{"compound": "CaMn2(P2O7)2", "space_group": "P1, triclinic", "method": "r2SCAN+U", "single-crystal elastic constant C11 [GPa]": 238, "single-crystal elastic constant C12 [GPa]": 50.2, "single-crystal elastic constant C13 [GPa]": 34.5, "single-crystal elastic constant C22 [GPa]": 185, "single-crystal elastic constant C23 [GPa]": 30.0, "single-crystal elastic constant C33 [GPa]": 66.7}
{"compound": "Ba2ZnBiAs", "space_group": "Cmc2_1, orthorhombic", "method": "r2SCAN+rVV10", "single-crystal elastic constant C44 [GPa]": 12.2, "single-crystal elastic constant C55 [GPa]": 28.8, "single-crystal elastic constant C66 [GPa]": 27.9}
{"compound": "ScNiPdSn", "space_group": "F-43m, cubic", "method": "r²SCAN", "single-crystal elastic constant C11 [GPa]": 169, "single-crystal elastic constant C12 [GPa]": 123, "single-crystal elastic constant C44 [GPa]": 63.8}
{"compound": "RuRh5", "space_group": "P4/mmm, tetragonal", "method": "r²SCAN", "single-crystal elastic constant C11 [GPa]": 554, "single-crystal elastic constant C12 [GPa]": 122, "single-crystal elastic constant C13 [GPa]": 200, "single-crystal elastic constant C33 [GPa]": 469, "single-crystal elastic constant C44 [GPa]": 206, "single-crystal elastic constant C66 [GPa]": 133}
{"compound": "C10H5Ag2N3O4", "space_group": "Cc, monoclinic", "method": "r2SCAN+rVV10", "single-crystal elastic constant C44 [GPa]": 26.5, "single-crystal elastic constant C55 [GPa]": 37.4, "single-crystal elastic constant C66 [GPa]": 21.1, "single-crystal elastic constant C15 [GPa]": 41.5, "single-crystal elastic constant C25 [GPa]": 11.5, "single-crystal elastic constant C35 [GPa]": 24.1}
{"compound": "CaY2Co", "space_group": "C2/m, monoclinic", "method": "r²SCAN", "single-crystal elastic constant C11 [GPa]": 77.9, "single-crystal elastic constant C12 [GPa]": 20.5, "single-crystal elastic constant C13 [GPa]": 21.2, "single-crystal elastic constant C22 [GPa]": 63.9, "single-crystal elastic constant C23 [GPa]": 19.9, "single-crystal elastic constant C33 [GPa]": 48.5}
{"compound": "BaAlBO4", "space_group": "Cm, monoclinic", "method": "r²SCAN", "remark": "elastically unstable", "single-crystal elastic constant C44 [GPa]": 22.1, "single-crystal elastic constant C55 [GPa]": 56.6, "single-crystal elastic constant C66 [GPa]": -5.7, "single-crystal elastic constant C15 [GPa]": 6.4, "single-crystal elastic constant C25 [GPa]": 10.2, "single-crystal elastic constant C35 [GPa]": 15.4}
{"compound": "Ca2HfNbAs4", "space_group": "P2/m", "method": "r²SCAN", "single-crystal elastic constant C11 [GPa]": 153, "single-crystal elastic constant C12 [GPa]": 40.1, "single-crystal elastic constant C13 [GPa]": 55.4, "single-crystal elastic constant C22 [GPa]": 154, "single-crystal elastic constant C23 [GPa]": 55.1, "single-crystal elastic constant C33 [GPa]": 142}
{"compound": "ordered Hf0.5Ti0.5Al", "space_group": "P4/mmm, tetragonal", "method": "r²SCAN", "single-crystal elastic constant C11 [GPa]": 174, "single-crystal elastic constant C12 [GPa]": 93.3, "single-crystal elastic constant C13 [GPa]": 79.9, "single-crystal elastic constant C33 [GPa]": 170, "single-crystal elastic constant C44 [GPa]": 114, "single-crystal elastic constant C66 [GPa]": 82.0}
{"compound": "Zr2Pd4GaAl", "space_group": "P-3m1", "method": "r²SCAN", "single-crystal elastic constant C11 [GPa]": 237, "single-crystal elastic constant C12 [GPa]": 136, "single-crystal elastic constant C13 [GPa]": 109, "single-crystal elastic constant C33 [GPa]": 254, "single-crystal elastic constant C44 [GPa]": 41.8, "single-crystal elastic constant C14 [GPa]": 3.2}
{"compound": "ScPdAuSn", "space_group": "F-43m, cubic", "method": "r²SCAN", "remark": "elastically unstable", "single-crystal elastic constant C11 [GPa]": 123, "single-crystal elastic constant C12 [GPa]": 126, "single-crystal elastic constant C44 [GPa]": 53.8}
{"compound": "silicon disulfide", "space_group": "Pna2_1, orthorhombic", "method": "r²SCAN", "single-crystal elastic constant C11 [GPa]": 71.5, "single-crystal elastic constant C12 [GPa]": 23.2, "single-crystal elastic constant C13 [GPa]": 4.3, "single-crystal elastic constant C22 [GPa]": 35.1, "single-crystal elastic constant C23 [GPa]": 12.8, "single-crystal elastic constant C33 [GPa]": 88.1}
{"compound": "Sb3Te2S", "space_group": "P-3m1, trigonal", "method": "r2SCAN+rVV10", "single-crystal elastic constant C11 [GPa]": 87.1, "single-crystal elastic constant C12 [GPa]": 22.8, "single-crystal elastic constant C13 [GPa]": 20.7, "single-crystal elastic constant C33 [GPa]": 26.8, "single-crystal elastic constant C44 [GPa]": 19.0, "single-crystal elastic constant C14 [GPa]": 10.6}
{"compound": "CsHS2O7", "space_group": "P-1", "method": "r²SCAN", "single-crystal elastic constant C44 [GPa]": 4.9, "single-crystal elastic constant C55 [GPa]": 5.5, "single-crystal elastic constant C66 [GPa]": 7.3, "single-crystal elastic constant C14 [GPa]": -3.0, "single-crystal elastic constant C15 [GPa]": -0.6, "single-crystal elastic constant C16 [GPa]": 1.0}
{"compound": "Ba5(AsO4)3S", "space_group": "P21/m", "method": "r²SCAN", "single-crystal elastic constant C46 [GPa]": -1.1}
{"compound": "K2Co(SeO4)2·2H2O", "space_group": "P-1, triclinic", "method": "r2SCAN+U", "single-crystal elastic constant C11 [GPa]": 99.5, "single-crystal elastic constant C12 [GPa]": 31.2, "single-crystal elastic constant C13 [GPa]": 20.0, "single-crystal elastic constant C22 [GPa]": 49.3, "single-crystal elastic constant C23 [GPa]": 17.8, "single-crystal elastic constant C33 [GPa]": 58.2}